Q: What does r²SCAN give for Y4RhIr2(01-12) (R-3m) (half a layer of Rh termination above 2 Y)?
A: The half the trace of the surface stress tensor (tensile positive) is 2.7 N/m.

Task: estimate the HSE result for a defect pair of substitutional Mo on the W site and a W vacancy (MoW–VW) in tungstenite (tungsten disulfide) (P63/mmc) (remark: Mo_W–v_W(-3) may not be converged; shallow levels aren't counted).
Answer: most negative thermodynamically stable charge state -3 e

Q: What does r²SCAN give for MgAgAu4(001) (C2/m) (AgAu2 termination above MgAu2)?
A: The WF is 4.79 eV.

Task: estimate the r²SCAN result for the (111) surface of Y3GaS6 (Cmc21) (ending in Y over S and, on the other side, ending in GaS over S).
Answer: average surface energy 0.72 J/m2, empty surface state depth below EC 0.52 eV and azimuthally averaged mean surface stress (tensile > 0) 0.4 N/m